Formula, Symmetry, Case, Method, Remark, Result
Sc₃GaAl₂N₆, "P3m1, trigonal", "P substitutional on N (site 6 of 6), 1 out of 18", HSE, -, energy of substitution 1.44 eV
ordered Ga₀.₅Al₀.₅BP₂, "Cm, monoclinic", "(010) face, 7.0 Å thick film", r²SCAN, -, electron affinity χ 4.71 eV
FeIr₃Zn₂, "Cmmm, orthorhombic", -, r²SCAN, -, mean density of states in a window of roughly ±0.4 eV centred on E_F 0.511 states/eV per atom; near-E_F spin polarization 22.53 %; Voigt–Reuss–Hill shear modulus 105.3 GPa; E_Hill 275.8 GPa; highest spin moment of any atom 3.388 Bohr magnetons; VRH Poisson's ratio 0.310
RhPt5, Cmmm, "(100) surface, 5.8 Å film", GGA-PBEsol, -, surface energy σ 2.33 J/m²
K2Pd2CoS4, Fmmm, "(110) surface, 10.5 Å film", r²SCAN, -, average nearest-neighbour interatomic distance 2.471 Å; vertical distance between the film's topmost and bottommost nuclei 8.798 Å; minimum distance between any two atoms 2.192 Å
Sr4HfO6, R-3c, "neutral Sr vacancy (6-fold site), 44-atom cell", HSE, "doubtful: the step to a band edge, which was taken from another method's bands, may not hold here", theoretical gap between the highest occupied and lowest unoccupied levels 0.000 eV
ZrTaCSn, P-3m1, "(10-10) surface, 11.4 Å film", HSE12s, -, work function 3.64 eV
ordered Mg₁.₅Zn₄.₅Al, "Immm, orthorhombic", "(001) face, 11.7 Å thick film", HSE12s, -, theoretical bandgap 0.00 eV